Simulation summary

Q: What does scalar-relativistic ωB97M-V give for an isolated pair of neutral Cl and I atoms (lowest electronic state found, relative to the separate atoms) (remark: not checked against measurements)?
A: The interaction energy (1.2 Å apart) is 75.67 eV, the interaction energy (1.3 Å apart) is 49.90 eV, the interaction energy (1.4 Å apart) is 32.01 eV, the interaction energy (1.5 Å apart) is 19.81 eV, the interaction energy (1.6 Å apart) is 11.62 eV and the interaction energy (1.8 Å apart) is 2.627 eV.

Q: What does scalar-relativistic PBE0 give for a two-atom system of uncharged Ti and Ag in free space (lowest electronic state found, relative to the separated-atom limit) (remark: not checked against measurements)?
A: The interaction energy (0.6 Å apart) is 992.0 eV, the interaction energy (0.7 Å apart) is 557.0 eV, the interaction energy (0.8 Å apart) is 324.8 eV, the interaction energy (0.9 Å apart) is 198.0 eV, the interaction energy (1 Å apart) is 124.8 eV and the interaction energy (1.1 Å apart) is 80.10 eV.